{"compound": "Si–O bond cleavage in Si(NH₂)(OH)₂-OSiH₃ (silicon oxynitride cluster model) via acid hydrolysis with H₃O⁺ in water", "system": "with 3 extra explicit water molecules and 1 M etchant, via an associative route", "method": "ωB97M-V/SMD//B3LYP-D4", "remark": "this method missed its lab check; the change with temperature is unreliable; probably overstates the barrier, as another protonated group would leave first", "free energy of activation ΔG_act (80 °C, max. rise from reactants or any prior minimum) [kJ mol⁻¹]": 34.4, "per-bond log10 TST rate (rate in s⁻¹) for 1 M etchant at T = 80 °C": 7.8, "free energy of activation ΔG_act (160 °C, max. rise from reactants or any prior minimum) [kJ mol⁻¹]": 51.3, "per-bond log10 TST rate (rate in s⁻¹) for 1 M etchant at T = 160 °C": 6.8}
{"compound": "water-induced Si–Cl scission in SiCl₂(OH)-Cl under aqueous conditions", "system": "model with 3 extra explicit waters, reacting associatively in pure water", "method": "ωB97M-V/SMD//B3LYP-D4", "remark": "this method missed its lab check; the change with temperature is unreliable", "free energy of activation ΔG_act (80 °C, max. rise from reactants or any prior minimum) [kJ mol⁻¹]": 42.1, "log10(k_Eyring/s⁻¹) per bond at 80 °C in pure water": 6.6, "free energy of activation ΔG_act (160 °C, max. rise from reactants or any prior minimum) [kJ mol⁻¹]": 54.2, "log10(k_Eyring/s⁻¹) per bond at 160 °C in pure water": 6.4}
{"compound": "attack of water that breaks the Si–Si bond of the SiGe cluster model SiH₂(OH)-Si(SiH₃)(GeH₃)₂ in the aqueous phase", "system": "adduct-free direct route in pure H₂O, 3 explicit waters in addition to the reactants", "method": "ωB97M-V/SMD//B3LYP-D4", "remark": "this method missed its lab check; the change with temperature is unreliable", "free energy of activation ΔG_act (80 °C, max. rise from reactants or any prior minimum) [kJ mol⁻¹]": 93.5, "log10(k_Eyring/s⁻¹) per bond at 80 °C in pure water": -1.0, "free energy of activation ΔG_act (160 °C, max. rise from reactants or any prior minimum) [kJ mol⁻¹]": 108.5, "log10(k_Eyring/s⁻¹) per bond at 160 °C in pure water": -0.1}
{"compound": "Ge–O bond scission in Ge(OH)₃-OGe(OH)₃, a molecular model of GeO₂, via acidic hydrolysis with H₃O⁺ in water", "system": "with 3 extra explicit water molecules and 1 M etchant, via an associative route", "method": "ωB97M-V/SMD//B3LYP-D4", "remark": "this method missed its lab check; the change with temperature is unreliable; probably too high, as the hydronium must stay beside the bond", "free energy of activation ΔG_act (80 °C, max. rise from reactants or any prior minimum) [kJ mol⁻¹]": 67.9, "per-bond log10 TST rate (rate in s⁻¹) for 1 M etchant at T = 80 °C": 2.8, "free energy of activation ΔG_act (160 °C, max. rise from reactants or any prior minimum) [kJ mol⁻¹]": 86.8, "per-bond log10 TST rate (rate in s⁻¹) for 1 M etchant at T = 160 °C": 2.5}
{"compound": "Ge(GeH₃)₂(OH)–H + HF reaction in water (Ge–H cleavage, germanium cluster model)", "system": "3 more waters included explicitly, 1 mol dm⁻³ etchant, proceeds directly with no adduct", "method": "ωB97M-V/SMD//B3LYP-D4", "remark": "this method missed its lab check; the change with temperature is unreliable; ωB97M-V's barriers for Ge and SiGe are far above those from measured etch rates", "free energy of activation ΔG_act (80 °C, max. rise from reactants or any prior minimum) [kJ mol⁻¹]": 136.2, "per-bond log10 TST rate (rate in s⁻¹) for 1 M etchant at T = 80 °C": -7.3}
{"compound": "splitting of the silicon–hydrogen bond of Si(SiH₃)₂(OH)–H (a cluster mimicking silicon) by the F⁻ anion in water", "system": "with 3 extra explicit water molecules and 1 M etchant, via an associative route", "method": "ωB97M-V/SMD//B3LYP-D4", "remark": "this method missed its lab check; the change with temperature is unreliable", "free energy of activation ΔG_act (80 °C, max. rise from reactants or any prior minimum) [kJ mol⁻¹]": 95.6, "per-bond log10 TST rate (rate in s⁻¹) for 1 M etchant at T = 80 °C": -1.3}
{"compound": "Ge–H bond oxidation in Ge(GeH₃)F₂-H (germanium cluster model) by aqueous peracetic acid (PAA)", "system": "microsolvated by 3 additional waters, 1 mol/L etchant, concerted oxidation", "method": "ωB97M-V/SMD//B3LYP-D4", "remark": "this method missed its lab check; the change with temperature is unreliable; B3LYP-D4 and ωB97M-V disagree, so the saddle may be misplaced; probably too high, as this functional overestimates saddles with a long O-O bond; ωB97M-V's barriers for Ge and SiGe are far above those from measured etch rates", "free energy of activation ΔG_act (80 °C, max. rise from reactants or any prior minimum) [kJ mol⁻¹]": 148.2, "per-bond log10 TST rate (rate in s⁻¹) for 1 M etchant at T = 80 °C": -9.1}
{"compound": "the aqueous cleavage of the Al-N bond of Al(OH)2(H2O)-NHAl(OH)2(H2O) (a cluster model of AlN) by Cl⁻", "system": "3 further explicit waters, etchant at 1 mol/L, a path on which the metal first binds the new group", "method": "ωB97M-V/SMD//B3LYP-D4", "remark": "this method missed its lab check; the change with temperature is unreliable; the metal has fewer neighbors than in many solids, so may react far more easily than its film; the metal may hold too few waters; ωB97M-V's barriers on metals are below measured ones; forms with a further bridge, which can be much lower, were left out", "free energy of activation ΔG_act (80 °C, max. rise from reactants or any prior minimum) [kJ mol⁻¹]": 64.9, "per-bond log10 TST rate (rate in s⁻¹) for 1 M etchant at T = 80 °C": 3.3}